[DD-PBE0 on HSE06 geometries] ordered Hf0.5Zr0.5O2 (Pc), W_Hf–Mg_Hf, polar orthorhombic phase, Hf and Zr in alternate (001) planes, charge -1, spin 1/2, about C1 symmetry, nucleus: W with 7 O at 1.92 to 2.27 Å, part of the defect and with the most spin (remark: transition-metal guests' couplings missed their lab check; the orbital term is left out, and may be large; the isotropic part lacks core polarization): b(¹⁸³W) (hyperfine tensor with A∥ = a + 2b) = -35.7 MHz